Simulation summary

ErPt3 in Pm-3m
functional: rVV10+U+SOC
remark: doubtful
density of states within about 0.2 eV of the Fermi energy: 0.687 states/eV per atom

Ni6Rh2Mn in C2/m
functional: BLYP
density of states within about 0.2 eV of the Fermi energy: 1.552 states/eV per atom
DOS spin polarization near EF: -7.57 %
highest spin moment of any atom: 2.798 μB

Al5CoTi2 in P4/mmm, at p = 4.5 GPa
functional: LDA
density of states within about 0.2 eV of the Fermi energy: 0.672 states/eV per atom

Ga5CoZr in P4/mmm
functional: PBEsol
density of states within about 0.2 eV of the Fermi energy: 0.376 states/eV per atom